DFT results

rev-vdW-DF2 predicts that CH3OH* dissociation to CH2OH* + H* on (CH3)3CN/Mo(321) with 3.0 (CH3)3CN species/nm² (slab area 1.67 × 10⁻¹⁴ cm² per cell) (remark: this method missed its lab check on clean surfaces' barriers; the layer has a lower arrangement that the search missed; the layer rearranges into a higher form than its reference, and a lower one may exist; the search may have missed a lower arrangement of the layer; any barrier to entering the layer is left out) has a TS energy vs. gas-phase reactant of -0.02 eV.
r2SCAN+rVV10//rev-vdW-DF2 gives the reaction Ru(Me-amd)2(CO)2* → Ru(Me-amd)2(CO)* + CO* on Ru(10-15) precovered with 10.6 B per nm² (1.69 nm² cell, Me-amd: N,N'-dimethylacetamidinate) (remark: the same calculation in rev-vdW-DF2 missed its lab check on clean surfaces' barriers; the barrier may be far too high, as the path may not begin at the reactant's lowest pose; the saddle has no imaginary mode on a rigid slab; the surface itself rearranges; the search may have missed a lower arrangement of the layer) a TS energy vs. gas-phase reactant of -3.41 eV.